Calculated properties

cubic GeTe (germanium(II) telluride) [F-43m] was studied in CHGNet 0.3.0 (machine-learned potential), where its ΔE relative to the B1 phase equals 161.6 meV/atom.